First-principles data

[r2SCAN] tetragonal Mn₆AlGe in P4/mmm, No. 123: Re(ε) at 633 nm = 0.88, ε2 at 633 nm = 19
[r2SCAN] monoclinic TlCrAsO₆ in C2, No. 5: electron density-of-states effective mass = 2.5 m_e, NC (300 K) = 9.8e+19 cm⁻³, CB1–CB2 separation within the CBM spin channel = 0.84 eV, absolute energy difference between the majority- and minority-spin conduction band edges = 0.38 eV, valence-band hole effective mass = 2.3 m_e, density-of-states mass md* for holes = 1.6 m_e